First-principles data

InAl5Te3Se3, sheet by r²SCAN => energy of mixing from In2TeSe and Al2TeSe as such sheets 6.668 meV/atom
In2Al4Te3Se3, sheet by r2SCAN+D4 (remark: doubtful: it includes the strain energy of another functional's geometry) => energy of mixing from In2TeSe and Al2TeSe as such sheets 1.353 meV/atom